First-principles data

GaMo4Te4S4 (F-43m)
functional: r²SCAN
electron density of states mass: 5.3 m_e
effective density of conduction states at 300 K: 3e+20 per cm³
distance to the next conduction band of its spin: 0.81 eV
distance to the conduction bottom of the other spin: 0.83 eV
hole mass: 4.0 m_e
hole density of states mass: 3.7 m_e

tetragonal YAg$_2$Al$_2$ (I4/mmm, no. 139)
functional: r²SCAN
interband ε2 (3 eV): 9.9
interband ε2 (5 eV): 8.3

Ti5TaN6 (C2/m)
functional: r²SCAN
interband ε2 (0.5 eV): 37
interband ε2 (0.75 eV): 15
interband ε2 (1 eV): 6.9
interband ε2 (1.25 eV): 4.9
interband ε2 (1.5 eV): 3.6
interband ε2 (2 eV): 2.0

Sn5Te6 (C2/m)
functional: r²SCAN+rVV10
calculated band gap with spin-orbit coupling: 0.00 eV